First-principles data

crystal & symmetry & case & theory & electronic density of states near the Fermi level (within about 0.4 eV) [states/eV per atom] \\
\hline
Zr3CoGe2 & Pnma & - & hybrid DFT (HSE06) & 0.466 \\
tetragonal WMoGe2Si2 & P4/mmm, No. 123 & neutral silicon antisite on the molybdenum site, supercell of 24 atoms & DFT-PBEsol & 0.313 \\
monoclinic MnAl5 & P21/m, No. 11 & - & DFT (r2SCAN) & 0.496 \\
rhombohedral Zr3NbTe8 & R-3m, No. 166 & antimony replacing niobium, site fraction 1/4 & DFT (r2SCAN) & 0.396 \\
tetragonal CsRbCd2Sb2 & P4mm, No. 99 & tellurium replacing antimony (site 1 of 2), site fraction 1/8 & TM & 0.111 \\
CoPd3Se6 & R-3 & Pt substituting for Pd (8-fold site), 1 in 12 & DFT (r2SCAN) & 0.498 \\
orthorhombic CaCu2In & Pmma, No. 51 & - & DFT (r2SCAN) & 0.371 \\
Hf3Rh4In & R-3m & - & hybrid DFT (HSE06) & 0.507 \\
tetragonal Mo5Ag2 & I4/mmm, No. 139 & neutral molybdenum antisite on the silver site, supercell of 35 atoms & v2-sregTM & 0.759 \\
cubic TiPdZnAl & F-43m, No. 216 & neutral titanium antisite on the palladium site, supercell of 32 atoms & SCAN+rVV10 & 0.447 \\
tetragonal Mg5AgIn4 & P4/mmm, No. 123 & neutral vacant indium site (site 2 of 2), supercell of 40 atoms & DFT (r2SCAN) & 0.339 \\
tetragonal RhPt & P4/nmm, No. 129 & neutral rhodium antisite on the platinum site, supercell of 32 atoms & DFT (r2SCAN) & 1.442 \\
cubic Cu7Sn & Fm-3m, No. 225 & neutral copper antisite on the tin site, supercell of 32 atoms & r²SCAN+SOC & 0.281 \\
Ca2RhPdSn4 & Amm2 & neutral Rh-on-Sn antisite (next to 5 Ca, 2 Pd, 1 Rh and 4 Sn), 32-atom cell & MS-PBEl & 0.419 \\
tetragonal Sr5Si2As & I4/mcm, No. 140 & neutral vacant silicon site, supercell of 32 atoms & DFT (r2SCAN) & 0.387 \\
tetragonal Mg2YSnN & P4/mmm, No. 123 & - & mBEEF & 0.084 \\